Crystal & Symmetry & Case & Theory & Remark & Result \\
\hline
Ge11 Si1 & P3m1, no. 156 & uniaxial [11$\bar{2}$0] strain of +1.5%, laterally clamped & GFN1-xTB (tight binding) & - & calculated electronic band gap 0.00 eV \\
Ni$_2$SiO$_4$ (nickel orthosilicate) & Fd$\bar{3}$m, no. 227 & biaxial ε$_∥$ = -1.2%, (111) plane & MACE-MPA-0 (machine-learned potential) & - & strain energy 3.855 meV atom⁻¹; avg. in-plane stress (+ = tension) -5.478 GPa \\
Mo1 N2 Nb1 & Cm, no. 8 & - & revPBE & doubtful: it includes the strain energy of another functional's geometry & formation energy per atom -0.76 eV per atom \\
WGe$_2$ (tungsten digermanide) & I4/mmm, no. 139 & pressurized to 1.5 GPa & DFT (r2SCAN) & - & average volume per atom 14.9 Å^3/atom \\